Bi3TeSe2 [P-3m1] ((0001) plane strained biaxially by -3%) was studied in PBE+D3(BJ), where its theoretical energy band gap equals 0.00 eV.
SrSnO2 [P4mm] was studied in DFT (LDA), where its theoretical energy band gap equals 1.07 eV.
Within DFT-PBEsol, HfNb2MoN4 [P2/m] (+3% biaxial strain in the (001) plane, other dimensions held) is found to have a theoretical energy band gap of 0.00 eV.
lithium zirconium nitride (Li2ZrN2) [P-3m1] was studied in HSE06@PBE, where its theoretical energy band gap equals 2.99 eV.
Within DFT-PBE, Au3Ag3Sn2 [Amm2] ((001) plane strained biaxially by -3.6%) is found to have a theoretical energy band gap of 0.00 eV.
Within HSE06@PBE, Be3HgO4 [I-42m] is found to have a theoretical energy band gap of 3.07 eV.
Within DFT-PBEsol, a sheet of Ge4S5Te2Se is found to have a theoretical energy band gap of 0.00 eV.
Within WC, Li2HgPb [P63/mmc] is found to have a theoretical energy band gap of 0.00 eV.
scheelite hafnium germanate (+2.25% [110] uniaxial strain) was studied in DFT-r2SCAN, where its theoretical energy band gap equals 4.89 eV.
Measurements on unstrained HfO2 (amorphous) find a band gap of 5.7 eV (electron energy loss spectroscopy). hafnium oxide (HfO2) [Pbca] ((001)-plane biaxial strain: +2.4%, cell clamped out of plane) was studied in HSE06@PBE, where its theoretical energy band gap equals 5.80 eV.
ordered GaTe0.375Se0.375S0.25 [Cm] (+4.5% [010] uniaxial strain) was studied in PBE+D3(BJ), where its theoretical energy band gap equals 0.32 eV.
ordered AuIn0.5Ga0.5O2 [C2/m] was studied in r2SCAN+D3(BJ)-ATM, where its theoretical energy band gap equals 0.19 eV.
Within DFT (LDA), FeNiB2 [Amm2] is found to have a theoretical energy band gap of 0.00 eV.
In the lab, ZrHg3 (Pm-3m) shows a band gap of 0 eV (a metal, no gap). Within vdW-DF-C09, ZrHg3 [Pm-3m] is found to have a theoretical energy band gap of 0.00 eV.
NbRuCo2 [Pmm2] (uniaxial [100] strain of +1%, laterally clamped) was studied in DFT-PBE, where its theoretical energy band gap equals 0.00 eV.
Within DFT-PBE, LaFePtGe2 [I-4m2] ((001) plane strained biaxially by +1.5%) is found to have a theoretical energy band gap of 0.00 eV.